First-principles data

formula	space group	case	method	density of states within about 0.4 eV of the Fermi energy [states/eV per atom]
Pt3SSe3Te2	P3m1	Sb substituting for Se (site 3 of 3), 1 in 12	PBE+D3(BJ)	0.331